Simulation summary

InAlW2O8 (P-3m1); DFT-HSE06 (remark: doubtful: the cell and its end members may not have kept one structure); formation energy referenced to the P-3m1 phases of WInO4 and WAlO4 204.0 meV/atom